First-principles data

NiPt (Pm-3m) (at 1.5 GPa) was studied in DFT-PBE, where its DOS near EF (about ±0.2 eV) equals 1.724 states/eV per atom and its mean Fermi velocity ⟨vF⟩ equals 3.132 10⁵ m/s.
Within DFT-PBEsol, monoclinic Cr3Se4 is found to have a DOS near EF (about ±0.2 eV) of 0.339 states/eV per atom, a spin polarization around the Fermi energy of 73.50 % and a largest atomic spin magnetic moment of 3.425 μ_B. Measurements on it find an ordered moment of 3 μB (for Cr, 4.2 K, Cr II site).